Relaxed structures from a DFT study of Pt on W's site at the ⟨100⟩ edge dislocation in W (Im-3m)

They can include metastable forms and reference structures, such as a clean host or a free molecule. Learned potentials proposed many of the starting structures, and made any amorphous part.

The defect in the dipole's cell (PtW587), relaxed in PBEsol with the first 382 atoms held:
588
Lattice="33.445 0 0 0.0809 31.2054 2.2307 0 0 8.9226" pbc="T T T"
W 2.45 0.112 2.232
W 15.821 0.064 2.232
W 5.795 0.27 2.232
W 12.425 0.322 2.232
W 9.115 0.389 2.233
W 24.232 1.835 2.231
W 20.968 1.888 2.232
W 27.504 1.912 2.231
W 30.802 2.045 2.232
W 17.658 2.068 2.232
W 0.664 2.185 2.232
W 3.999 2.333 2.232
W 14.274 2.309 2.232
W 7.396 2.539 2.232
W 10.779 2.627 2.232
W 22.636 4.068 2.231
W 25.859 4.076 2.231
W 19.402 4.161 2.232
W 29.096 4.163 2.231
W 16.137 4.323 2.232
W 32.348 4.284 2.231
W 2.171 4.414 2.232
W 12.809 4.541 2.233
W 5.481 4.56 2.232
W 8.957 4.834 2.232
W 21.084 6.326 2.231
W 24.266 6.288 2.231
W 27.449 6.329 2.231
W 17.896 6.437 2.232
W 30.641 6.422 2.231
W 0.392 6.541 2.232
W 14.69 6.59 2.232
W 3.595 6.667 2.232
W 11.393 6.681 2.233
W 6.807 6.814 2.232
W 22.718 8.534 2.231
W 25.854 8.534 2.232
W 19.59 8.608 2.232
W 28.993 8.598 2.231
W 16.487 8.743 2.232
W 32.126 8.707 2.232
W 1.792 8.837 2.232
W 13.454 8.913 2.232
W 4.85 8.987 2.232
W 7.802 9.185 2.233
W 10.563 9.183 2.232
W 21.205 10.814 2.231
W 24.3 10.77 2.231
W 27.401 10.803 2.231
W 18.135 10.932 2.232
W 30.495 10.9 2.231
W 0.12 11.032 2.232
W 15.109 11.109 2.232
W 3.159 11.185 2.232
W 12.132 11.34 2.232
W 6.156 11.366 2.233
W 9.147 11.52 2.232
W 31.969 13.237 2.232
W 16.683 13.304 2.232
W 1.557 13.392 2.232
W 13.679 13.516 2.232
W 4.576 13.559 2.232
W 7.603 13.698 2.233
W 10.657 13.694 2.232
W 33.437 15.603 2.232
W 15.21 15.702 2.232
W 3.022 15.76 2.233
W 6.063 15.893 2.233
W 9.124 15.944 2.233
W 12.184 15.875 2.233
W 1.46 17.969 2.232
W 4.512 18.101 2.233
W 13.72 18.072 2.232
W 7.584 18.179 2.233
W 10.661 18.172 2.233
W 2.935 20.306 2.233
W 6.028 20.403 2.233
W 9.13 20.437 2.233
W 12.224 20.392 2.233
W 4.436 22.608 2.233
W 7.576 22.673 2.232
W 10.712 22.672 2.233
W 2.789 24.784 2.233
W 5.981 24.877 2.233
W 9.164 24.918 2.233
W 12.345 24.88 2.233
W 1.082 26.922 2.233
W 4.334 27.044 2.233
W 14.027 27.045 2.232
W 7.571 27.131 2.233
W 10.794 27.138 2.233
W 32.765 29.021 2.232
W 15.771 29.138 2.232
W 2.628 29.161 2.232
W 5.926 29.295 2.233
W 12.462 29.318 2.232
W 9.198 29.371 2.233
W 17.608 31.142 2.232
W 30.98 31.095 2.232
W 0.782 0.036 4.463
W 4.119 0.189 4.463
W 14.101 0.205 4.463
W 7.46 0.346 4.463
W 10.766 0.388 4.463
W 22.601 1.844 4.462
W 25.863 1.861 4.462
W 19.317 1.969 4.462
W 29.15 1.976 4.462
W 32.454 2.115 4.462
W 15.971 2.182 4.463
W 2.324 2.257 4.463
W 5.684 2.424 4.463
W 12.457 2.529 4.462
W 9.075 2.605 4.463
W 21.022 4.102 4.462
W 24.245 4.059 4.462
W 27.475 4.113 4.462
W 17.77 4.238 4.462
W 30.719 4.221 4.462
W 0.532 4.348 4.462
W 14.488 4.428 4.463
W 3.808 4.481 4.462
W 7.179 4.674 4.463
W 10.594 4.912 4.462
W 22.674 6.297 4.462
W 25.855 6.3 4.462
W 19.489 6.374 4.462
W 29.042 6.37 4.462
W 16.29 6.512 4.463
W 32.237 6.48 4.462
W 1.988 6.603 4.462
W 5.187 6.731 4.463
W 13.061 6.655 4.463
W 8.479 6.904 4.462
W 24.284 8.525 4.462
W 21.151 8.563 4.462
W 27.423 8.559 4.462
W 30.56 8.65 4.462
W 18.032 8.67 4.462
W 0.24 8.77 4.463
W 14.951 8.826 4.463
W 3.329 8.908 4.463
W 11.968 9.009 4.462
W 6.335 9.067 4.464
W 9.197 9.36 4.463
W 22.75 10.782 4.462
W 25.85 10.777 4.462
W 28.95 10.845 4.462
W 19.666 10.865 4.462
W 16.614 11.014 4.463
W 32.033 10.962 4.462
W 1.644 11.107 4.463
W 13.614 11.212 4.463
W 4.661 11.273 4.463
W 7.637 11.475 4.463
W 10.658 11.481 4.463
W 0.043 13.313 4.463
W 15.179 13.408 4.463
W 3.068 13.475 4.463
W 6.085 13.639 4.463
W 12.176 13.619 4.463
W 9.13 13.722 4.463
W 1.507 15.683 4.463
W 4.54 15.831 4.463
W 13.7 15.797 4.463
W 7.59 15.933 4.464
W 10.656 15.926 4.463
W 2.984 18.04 4.463
W 12.194 18.133 4.463
W 6.046 18.15 4.464
W 9.123 18.187 4.464
W 4.48 20.361 4.463
W 7.579 20.429 4.463
W 10.68 20.424 4.464
W 2.869 22.557 4.463
W 6.007 22.647 4.463
W 12.279 22.643 4.463
W 9.146 22.681 4.463
W 4.387 24.836 4.464
W 7.574 24.906 4.463
W 10.756 24.91 4.463
W 2.711 26.986 4.463
W 5.955 27.093 4.463
W 9.185 27.148 4.463
W 12.408 27.104 4.463
W 0.975 29.091 4.463
W 4.28 29.231 4.463
W 14.113 29.237 4.463
W 7.566 29.345 4.463
W 10.829 29.363 4.463
W 32.647 31.17 4.463
W 2.45 0.112 6.693
W 15.821 0.064 6.694
W 5.795 0.27 6.694
W 12.425 0.322 6.694
W 9.115 0.389 6.694
W 24.232 1.835 6.693
W 20.968 1.888 6.693
W 27.504 1.912 6.693
W 30.802 2.045 6.693
W 17.658 2.068 6.693
W 0.664 2.185 6.693
W 3.999 2.333 6.693
W 14.274 2.309 6.694
W 7.396 2.539 6.694
W 10.779 2.627 6.694
W 22.636 4.068 6.693
W 25.859 4.076 6.693
W 19.402 4.161 6.693
W 29.096 4.163 6.693
W 16.137 4.323 6.693
W 32.348 4.284 6.693
W 2.171 4.414 6.693
W 12.809 4.541 6.694
W 5.481 4.56 6.694
W 8.957 4.834 6.694
W 21.084 6.326 6.693
W 24.266 6.288 6.693
W 27.449 6.329 6.693
W 17.896 6.437 6.693
W 30.641 6.422 6.693
W 0.392 6.541 6.693
W 14.69 6.59 6.693
W 3.595 6.667 6.693
W 11.393 6.681 6.694
W 6.807 6.814 6.693
W 22.718 8.534 6.693
W 25.854 8.534 6.693
W 19.59 8.608 6.693
W 28.993 8.598 6.693
W 16.487 8.743 6.693
W 32.126 8.707 6.693
W 1.792 8.837 6.693
W 13.454 8.913 6.693
W 4.85 8.987 6.694
W 7.802 9.185 6.694
W 10.563 9.183 6.694
W 21.205 10.814 6.693
W 24.3 10.77 6.692
W 27.401 10.803 6.693
W 18.135 10.932 6.693
W 30.495 10.9 6.693
W 0.12 11.032 6.693
W 15.109 11.109 6.693
W 3.159 11.185 6.693
W 12.132 11.34 6.693
W 6.156 11.366 6.694
W 9.147 11.52 6.694
W 31.969 13.237 6.693
W 16.683 13.304 6.693
W 1.557 13.392 6.693
W 13.679 13.516 6.694
W 4.576 13.559 6.694
W 7.603 13.698 6.694
W 10.657 13.694 6.694
W 33.437 15.603 6.694
W 15.21 15.702 6.693
W 3.022 15.76 6.694
W 6.063 15.893 6.694
W 9.124 15.944 6.694
W 12.184 15.875 6.694
W 1.46 17.969 6.694
W 4.512 18.101 6.694
W 13.72 18.072 6.694
W 7.584 18.179 6.694
W 10.661 18.172 6.694
W 2.935 20.306 6.694
W 6.028 20.403 6.694
W 9.13 20.437 6.694
W 12.224 20.392 6.694
W 4.436 22.608 6.694
W 7.576 22.673 6.694
W 10.712 22.672 6.694
W 2.789 24.784 6.694
W 5.981 24.877 6.694
W 9.164 24.918 6.694
W 12.345 24.88 6.694
W 1.082 26.922 6.694
W 4.334 27.044 6.694
W 14.027 27.045 6.694
W 7.571 27.131 6.694
W 10.794 27.138 6.694
W 32.765 29.021 6.693
W 15.771 29.138 6.694
W 2.628 29.161 6.694
W 5.926 29.295 6.694
W 12.462 29.318 6.694
W 9.198 29.371 6.694
W 17.608 31.142 6.693
W 30.98 31.095 6.693
W 0.782 0.036 8.924
W 4.119 0.189 8.924
W 14.101 0.205 8.925
W 7.46 0.346 8.925
W 10.766 0.388 8.925
W 22.601 1.844 8.924
W 25.863 1.861 8.924
W 19.317 1.969 8.924
W 29.15 1.976 8.924
W 32.454 2.115 8.924
W 15.971 2.182 8.924
W 2.324 2.257 8.924
W 5.684 2.424 8.925
W 12.457 2.529 8.924
W 9.075 2.605 8.925
W 21.022 4.102 8.924
W 24.245 4.059 8.924
W 27.475 4.113 8.924
W 17.77 4.238 8.924
W 30.719 4.221 8.924
W 0.532 4.348 8.924
W 14.488 4.428 8.925
W 3.808 4.481 8.924
W 7.179 4.674 8.924
W 10.594 4.912 8.924
W 22.674 6.297 8.924
W 25.855 6.3 8.924
W 19.489 6.374 8.924
W 29.042 6.37 8.923
W 16.29 6.512 8.924
W 32.237 6.48 8.924
W 1.988 6.603 8.924
W 5.187 6.731 8.925
W 13.061 6.655 8.925
W 8.479 6.904 8.924
W 24.284 8.525 8.924
W 21.151 8.563 8.924
W 27.423 8.559 8.924
W 30.56 8.65 8.924
W 18.032 8.67 8.924
W 0.24 8.77 8.924
W 14.951 8.826 8.924
W 3.329 8.908 8.924
W 11.968 9.009 8.924
W 6.335 9.067 8.925
W 9.196 9.36 8.925
W 22.75 10.782 8.924
W 25.85 10.777 8.924
W 28.95 10.845 8.924
W 19.666 10.865 8.924
W 16.614 11.014 8.925
W 32.033 10.962 8.924
W 1.644 11.107 8.925
W 13.614 11.212 8.924
W 4.661 11.273 8.925
W 7.637 11.475 8.925
W 10.658 11.481 8.925
W 0.043 13.313 8.925
W 15.179 13.408 8.924
W 3.068 13.475 8.924
W 6.085 13.639 8.925
W 12.176 13.619 8.925
W 9.13 13.722 8.925
W 1.507 15.683 8.924
W 4.54 15.831 8.924
W 13.7 15.797 8.924
W 7.59 15.933 8.924
W 10.656 15.926 8.924
W 2.984 18.04 8.924
W 12.194 18.133 8.924
W 6.046 18.15 8.924
W 9.123 18.187 8.924
W 4.48 20.361 8.924
W 7.579 20.429 8.924
W 10.68 20.424 8.924
W 2.869 22.557 8.924
W 6.007 22.647 8.924
W 12.279 22.643 8.924
W 9.146 22.681 8.924
W 4.387 24.836 8.924
W 7.574 24.906 8.924
W 10.756 24.91 8.924
W 2.711 26.986 8.924
W 5.955 27.093 8.924
W 9.185 27.148 8.924
W 12.408 27.104 8.924
W 0.975 29.091 8.924
W 4.28 29.231 8.924
W 14.113 29.237 8.924
W 7.566 29.345 8.924
W 10.829 29.363 8.924
W 32.647 31.17 8.924
W 22.768 13.035 2.231
W 25.845 13.027 2.231
W 19.71 13.136 2.232
W 28.917 13.105 2.232
W 21.245 15.333 2.232
W 24.305 15.261 2.233
W 27.369 15.308 2.231
W 30.409 15.445 2.233
W 18.22 15.507 2.232
W 22.774 17.517 2.231
W 25.825 17.505 2.233
W 28.852 17.648 2.232
W 19.755 17.701 2.232
W 31.871 17.816 2.232
W 16.75 17.906 2.231
W 24.289 19.694 2.21
W 27.269 19.838 2.229
W 21.315 19.883 2.228
W 30.267 20.022 2.229
W 18.331 20.103 2.229
W 33.307 20.175 2.232
W 15.299 20.276 2.232
W 28.564 22.221 2.229
W 20.004 22.296 2.23
W 31.63 22.371 2.232
W 1.301 22.5 2.231
W 16.952 22.464 2.233
W 13.842 22.597 2.231
W 26.589 24.393 2.225
W 29.823 24.538 2.23
W 18.743 24.616 2.229
W 33.034 24.666 2.232
W 15.534 24.768 2.232
W 24.448 26.377 2.235
W 27.94 26.643 2.231
W 20.616 26.671 2.23
W 31.253 26.79 2.231
W 17.293 26.882 2.231
W 22.647 28.583 2.232
W 26.029 28.665 2.23
W 19.154 28.899 2.23
W 29.427 28.872 2.231
W 24.314 30.819 2.231
W 21.003 30.888 2.232
W 27.632 30.935 2.231
W 25.629 22.025 2.28
W 22.896 22.055 2.254
W 22.017 24.514 2.253
W 24.306 13.018 4.462
W 21.235 13.074 4.462
W 27.383 13.055 4.462
W 18.192 13.213 4.462
W 30.446 13.165 4.462
W 22.773 15.281 4.462
W 25.838 15.272 4.462
W 19.73 15.415 4.462
W 28.89 15.374 4.462
W 31.923 15.524 4.463
W 16.716 15.605 4.462
W 24.299 17.494 4.462
W 21.255 17.592 4.462
W 27.345 17.564 4.462
W 30.362 17.732 4.462
W 18.253 17.804 4.462
W 33.386 17.895 4.462
W 15.24 17.996 4.463
W 22.777 19.727 4.462
W 25.793 19.727 4.462
W 28.766 19.933 4.462
W 19.829 20.003 4.463
W 31.783 20.101 4.462
W 1.395 20.245 4.463
W 16.822 20.193 4.462
W 13.766 20.341 4.463
W 24.239 21.829 4.462
W 27.113 22.138 4.461
W 21.463 22.212 4.463
W 30.106 22.298 4.463
W 18.476 22.382 4.463
W 33.189 22.438 4.462
W 15.399 22.536 4.463
W 24.93 24.311 4.463
W 28.235 24.479 4.462
W 20.357 24.555 4.462
W 31.434 24.605 4.463
W 1.19 24.727 4.463
W 17.14 24.695 4.462
W 13.941 24.833 4.463
W 22.825 26.295 4.463
W 26.236 26.533 4.462
W 29.616 26.726 4.462
W 18.939 26.783 4.462
W 32.895 26.858 4.463
W 15.66 26.968 4.463
W 24.351 28.607 4.462
W 20.968 28.683 4.463
W 27.743 28.782 4.462
W 31.103 28.948 4.462
W 17.457 29.025 4.462
W 22.662 30.821 4.462
W 25.968 30.861 4.462
W 19.327 31.002 4.462
W 29.309 31.017 4.462
W 25.628 22.026 6.642
W 22.768 13.035 6.693
W 25.845 13.027 6.693
W 19.71 13.136 6.693
W 28.917 13.105 6.692
W 21.245 15.333 6.692
W 24.305 15.261 6.691
W 27.369 15.309 6.692
W 30.409 15.445 6.692
W 18.22 15.507 6.693
W 22.774 17.517 6.693
W 25.826 17.505 6.691
W 28.852 17.648 6.693
W 19.755 17.701 6.692
W 31.871 17.816 6.693
W 16.75 17.906 6.693
W 24.289 19.695 6.715
W 27.268 19.839 6.695
W 21.315 19.883 6.697
W 30.267 20.022 6.696
W 18.331 20.103 6.696
W 33.307 20.176 6.693
W 15.299 20.276 6.693
W 22.895 22.055 6.669
W 28.564 22.221 6.695
W 20.003 22.296 6.696
W 31.63 22.371 6.693
W 1.301 22.5 6.695
W 16.952 22.464 6.692
W 13.842 22.598 6.694
W 26.589 24.393 6.7
W 22.016 24.514 6.671
W 29.823 24.538 6.695
W 18.743 24.616 6.696
W 33.034 24.666 6.694
W 15.534 24.768 6.693
W 24.449 26.377 6.689
W 27.94 26.643 6.694
W 20.616 26.671 6.694
W 31.253 26.791 6.694
W 17.293 26.882 6.694
W 22.647 28.583 6.692
W 26.028 28.665 6.695
W 19.154 28.899 6.695
W 29.427 28.872 6.693
W 24.314 30.819 6.693
W 21.003 30.887 6.693
W 27.632 30.935 6.694
W 24.306 13.018 8.923
W 21.234 13.073 8.923
W 27.384 13.054 8.923
W 18.192 13.213 8.924
W 30.446 13.167 8.924
W 22.772 15.278 8.923
W 25.839 15.269 8.923
W 19.729 15.411 8.923
W 28.893 15.37 8.923
W 31.924 15.525 8.924
W 16.715 15.607 8.924
W 24.298 17.47 8.923
W 27.352 17.547 8.923
W 21.25 17.581 8.923
W 30.362 17.732 8.924
W 18.254 17.805 8.923
W 33.386 17.896 8.924
W 15.24 17.997 8.924
W 22.764 19.709 8.924
W 25.804 19.69 8.924
W 28.762 19.939 8.923
W 19.83 20.01 8.924
W 31.782 20.104 8.924
W 1.395 20.245 8.924
W 16.823 20.198 8.924
W 13.766 20.342 8.924
Pt 24.296 21.826 8.922
W 27.029 22.134 8.923
W 21.552 22.203 8.924
W 30.074 22.299 8.924
W 18.511 22.384 8.923
W 33.182 22.437 8.924
W 15.408 22.536 8.924
W 24.843 24.348 8.925
W 20.382 24.538 8.923
W 28.223 24.469 8.924
W 31.434 24.601 8.924
W 1.19 24.727 8.924
W 17.142 24.692 8.924
W 13.941 24.832 8.924
W 22.822 26.292 8.925
W 26.236 26.523 8.924
W 29.609 26.72 8.924
W 18.946 26.773 8.923
W 32.894 26.857 8.924
W 15.661 26.967 8.924
W 24.346 28.605 8.923
W 20.97 28.683 8.924
W 27.739 28.777 8.923
W 31.102 28.948 8.924
W 17.46 29.024 8.924
W 22.662 30.821 8.923
W 25.969 30.861 8.924
W 19.328 31.002 8.924
W 29.309 31.016 8.924
